Within r²SCAN ΔSCF on r²SCAN+rVV10 geometries, a C atom (in C8H21HfN2S; bonded to 2 H, N and C; one of 4 alike) of the adsorbed product of the step O-Hf(NEt2)3* + H2S → O-Hf(NEt2)2(SH)* + HNEt2 (earlier: Hf(NEt2)4 binds at O-H and loses NEt2 as HNEt2) on (101)-oriented α-cristobalite SiO2 with a single-silanol surface concentration of 4.9 × 10¹⁴ cm⁻² (surface coverage 0.61 nm⁻²) (remark: not checked against measurements; the product may have lower forms) is found to have a core-level C 1s binding-energy shift (relative to C bonded to 2 H, N and C in gaseous Hf(NEt2)4, a mean over 8 such atoms) of -0.18 eV, an initial-state part of the C 1s shift (relative to C bonded to 2 H, N and C in gaseous Hf(NEt2)4, a mean over 8 such atoms) of 0.32 eV and a final-state (screening) part of the C 1s shift (relative to C bonded to 2 H, N and C in gaseous Hf(NEt2)4, a mean over 8 such atoms) of -0.50 eV.
An N atom (bonded to O of the surface) of reacted NF3 (split into NO (with O from the slab, with no bond to the surface) and 3 × F (on Zn)) on fluorinated wurtzite ZnO(10-10), with 11.9 F per nm² (coverage 0.75 per nm²) was studied in r²SCAN+rVV10 (remark: the surface is metastable, as it has a lower form; other products may be lower), where its nitrogen–oxygen bond distance to the surface equals 1.09 Å and its Δz above the uppermost heavy atom of the adsorbate-free surface equals 0.7 Å.